First-principles data

rhombohedral diantimony triselenide (R-3m, no. 166), freestanding sheet, layer number N = 1 by rev-vdW-DF2 => calculated min. direct gap 0.910 eV; vs measured: bulk Sb2Se3 (Pnma): smallest direct gap = 1.22 eV
Ti-Mo compound TiMo (Cmmm, no. 65), (010) face, d_slab = 6.9 Å by WC => DOS within ~0.2 eV of EF 1.231 states/eV per atom
tantalum vanadium carbide Ta3V2C5 (Immm, no. 71), (001) face, d_slab = 7.7 Å by GGA-PBEsol => DOS within ~0.2 eV of EF 0.526 states/eV per atom
ordered In0.4Ga0.6P (R3m, no. 160), (11-20) face, d_slab = 4.0 Å by LDA => ionisation energy 5.63 eV
Co-Pd compound Co3Pd (Pmm2, no. 25) by LDA => DOS within ~0.4 eV of EF 0.937 states/eV per atom, spin polarisation near the Fermi level -54.79 %, maximum atom-resolved spin moment 1.730 Bohr magnetons
gallium aluminum antimonide GaAl2Sb3 (P3m1, no. 156), (11-20) face, d_slab = 4.3 Å by SCAN => CBM depth below vacuum 3.73 eV
lanthanum cobalt germanide LaCo2Ge2 (I4/mmm, no. 139) by r²SCAN => volume 17.0 Å³/atom
ordered In0.8Ga0.2Sb (Imm2, no. 44) by GGA-PBEsol => enthalpy of formation -0.09 eV atom⁻¹